Calculated properties

additional F atom in a-Ta$_2$N, no ZPVE, mean of per-cell values
functional: r2SCAN meta-GGA
remark: not checked against measurements; a cell of the glass isn't fully settled; a most stable site has a host atom moved to another place, and a lower one may have been missed; a learned potential made the glass
solution energy at the most stable site (per atom, from F2 gas): -3.95 eV